* SnGe2SiO8 (space group #5), (100) plane strained biaxially by +3%: HSE06@PBE computed smallest direct gap 4.752 eV
* Ba2PbP2 (space group #36), keeping the Ba2PbAs2 lattice: WC computed smallest direct gap 0.599 eV
* Na4PtPdF12 (space group #166): DFT (PBE) computed smallest direct gap 1.558 eV
* Ga4AlPAs4 (space group #8), (001) plane strained biaxially by +2.25%: DFT (PBEsol) computed smallest direct gap 0.595 eV